Computed values

Ca/Ge co-doped rocksalt AlN with 4.17% Ca and 4.17% Ge on the cation sites, fully relaxed, single Al44Ca2Ge2N48 SQS by DFT-PBEsol (remark: not checked against measurements) → unit-cell edge length a 4.090 angstrom
layered hexagonal AlN doped with 33.3 cat% Y, held flat, wz (0001) in-plane lattice, ε∥ = +2%, 1 SQS, Al32Y16N48 by DFT-PBEsol (remark: not checked against measurements) → unit-cell edge length a 3.417 angstrom, cell length c 4.684 angstrom